Within hybrid DFT (HSE06), CaAl3(NO2)F12 in C2/m is found to have a theoretical lowest direct bandgap of 5.59 eV.